First-principles data

Ni4PdCo2Mn in Pmmm | GGA-PBEsol | density of states within about 0.2 eV of the Fermi level: 1.436 states/eV per atom | spin polarisation near the Fermi level: -42.94 % | largest spin moment on one atom: 2.901 μB | magnetocrystalline anisotropy (positive for an easy axis): -0.047 meV/atom | magnetocrystalline anisotropy per volume (positive for an easy axis): -0.671 MJ/m³ | orbital moment of the most magnetic element: 0.005 μB
SnNbS3Se in P3m1 | optB86b-vdW | calculated band gap: 0.00 eV